## cation-anion co-doped bulk Al0.67Sc0.33N in the graphite-like hexagonal phase (sheets held planar, Si replacing 8.33% of cations and C replacing 8.33% of anions), σ = 0, single SQS configuration, Al28Sc16Si4C4N44
DFT (r2SCAN) results
remark: not checked against measurements
lattice constant a: 3.417 Å
lattice constant c: 4.338 Å

## α-phase Ga2O3 (space group R-3c) with 6.25% of the Ga atoms replaced by Hf (2.6×10²¹ cm⁻³), neutral dopants in a periodic supercell, undoped r2SCAN lattice parameters, without SOC
LAK on r2SCAN geometries results
remark: not checked against measurements
shift of the valence band edge on doping (aligned at the host's cores): -0.133 eV
spectral weight kept by the valence band edge: 93 %
share of the valence band edge on Hf: 0.3 %
shift of the conduction band edge on doping (aligned at the host's cores): 0.102 eV
spectral weight kept by the conduction band edge: 96 %
share of the conduction band edge on Hf: 1.3 %

## Co atom dissolved interstitially in amorphous GeO2, defect charge 0, ensemble average over cells
DD-PBE0 on r2SCAN geometries results
remark: not checked against measurements; a learned potential made the glass
barrier to migrate 10 Å from its lowest site: 3.80 eV

## the gas-phase reaction Ru(dmpd)2 + C6H5OH → Ru(OC6H5)(dmpd) + Hdmpd, second reactant: a molecular model of a phenolic hydroxyl; surface modeled: an oxidised carbon mask, or a resist; Hdmpd: 2,4-dimethyl-1,3-pentadiene, dmpd: 2,4-dimethylpentadienyl
ωB97X-D3(BJ) results
activation entropy at 298 K and 1 bar (from separated reactants, singlet path): -187.4 J/(mol K)
zero-point contribution to the activation enthalpy (from separated reactants, singlet path): -10.8 kJ/mol

## ZrO2/SiO2 on Si(001), Si atom (bonded to 1 O at 1.68 Å and 3 Si at 2.39 to 2.49 Å; 1.3 Å from the defect's centre; 0.3 Å into the Si from the Si/SiO2 interface at the channel's upper face) at an O vacancy (charge 0; 0.1 Å into the amorphous SiO2 from the Si/SiO2 interface at the channel's upper face) in a stack
r2SCAN ΔSCF on HSE06 geometries results
remark: atoms' shifts narrowly missed their lab check; one small model of the interface; the frozen core made Si's shifts 12% too large in test molecules
core-level Si 2p binding-energy shift (relative to the same atom without the defect): -0.69 eV

## a-In–Ga–Zn–O with cation ratio In:Ga:Zn = 5:1:3, O atom (bonded to 2 In and 2 Zn at 1.93 to 2.26 Å), pristine, quenched model 5
DFT (r2SCAN) results
remark: such values missed their lab check; a learned potential made the glass
quadrupole coupling C_Q of ¹⁷O: 2.59 MHz
field-gradient asymmetry η: 0.75

## a-In–Ga–Zn–O with cation ratio In:Ga:Zn = 10:1:1, O atom (bonded to 3 In at 2.04 to 2.12 Å), pristine, quenched model 6
DFT (r2SCAN) results
remark: such values missed their lab check; a learned potential made the glass
quadrupole coupling C_Q of ¹⁷O: 5.48 MHz
field-gradient asymmetry η: 0.22

## monoclinic ZrO2 [P21/c], La on Zr's site next to N on O's site, in its lowest form at each charge
hybrid DFT (HSE06) results
remark: the supercell may bias an open shell's anisotropy; not checked against measurements
slope of the formation energy with tensile biaxial strain in the (001) plane (charge +1, Fermi level at the valence band top): -287 meV/%
slope of the formation energy with tensile strain under uniaxial stress along [100] (charge +1, Fermi level at the valence band top): -125 meV/%